Computed values

corundum (Al2O3), Fe interstitial defect (Fe_i), charge +3, spin 1/2, about Ci symmetry, nucleus: Al with 6 O at 1.80 to 1.97 Å and 1 Fe at 2.27 Å, 2.27 Å from the atom with the most spin, mean of 2 alike
functional: DD-PBE0 on HSE06 geometries
²⁷Al quadrupolar coupling constant: -1.47 MHz
net spin within the atom's Voronoi cell: -0.001 electrons